When a surface Mo atom (bonded to 10 Mo, and to Cl of the adsorbate; level with the adsorbate-free surface's top heavy atom; one of 6 alike) beside reacted WOCl4 (split into Cl3OW (on Mo) and Cl (on Mo)) on bare (110)-oriented molybdenum surface (areal coverage of 0.89 per square nanometer) is calculated with r²SCAN+rVV10 (remark: other products may be lower), the shortest Mo–Mo bond is 2.61 Å, the maximum Mo–Mo bond length is 3.15 Å and the surface–adsorbate Mo–Cl bond length is 2.53 Å.